- NaAlCr2O8 in C2/m: r2SCAN meta-GGA average volume per atom 13 Å³ per atom
- CsCrN2 in Fd-3m: r2SCAN meta-GGA average volume per atom 17 Å³ per atom
- La2Ir2Ge in C2/c: r2SCAN meta-GGA average volume per atom 22 Å³ per atom
- Zr3AlCN in P-3m1: r2SCAN meta-GGA average volume per atom 15 Å³ per atom
- NbWO5 in C2/c: r2SCAN+U average volume per atom 12 Å³ per atom
- CeCm3(PO4)4 in Cm: r2SCAN+U average volume per atom 13 Å³ per atom
- Ca4RhAu2 in R-3m: r2SCAN meta-GGA average volume per atom 25 Å³ per atom
- C12H14N6O in Cc: r2SCAN+rVV10 average volume per atom 9 Å³ per atom